Relaxed structures from a DFT study of a free-standing 1.13 nm thick (111) film of Pt (Fm-3m); 5 atomic layers, with 7.5 F atoms/nm² adsorbed in an ordered layer on the top face

They can include metastable forms, forms that only their symmetry keeps from distorting, and reference structures, such as a clean host or a free molecule. Many lattices were held, and may come from another functional.

A film (1 F and 10 Pt atoms), relaxed in PBEsol:
11
Lattice="4.1548 2.3988 0 -1.3849 2.3988 0 0 0 24" pbc="T T F"
Pt 0.044 3.163 7.442
Pt 2.812 3.161 7.45
Pt -1.332 2.352 9.719
Pt 1.437 2.353 9.724
Pt 0.063 1.547 11.96
Pt 1.443 3.945 11.972
Pt 0.07 3.143 14.215
Pt 2.828 3.137 14.193
Pt -1.331 2.332 16.429
Pt 1.437 2.331 16.481
F 1.469 2.349 18.41

A film (1 F and 10 Pt atoms), relaxed in PBEsol:
11
Lattice="4.1548 2.3988 0 -1.3849 2.3988 0 0 0 24" pbc="T T F"
Pt 1.317 0.853 7.406
Pt 2.71 3.263 7.411
Pt 1.291 2.457 9.678
Pt 4.059 2.462 9.699
Pt -0.125 1.651 11.935
Pt 2.657 1.676 11.943
Pt 1.342 0.819 14.134
Pt 2.719 3.222 14.264
Pt -1.035 2.194 16.473
Pt 1.766 2.188 16.471
F 1.01 1.029 18.122
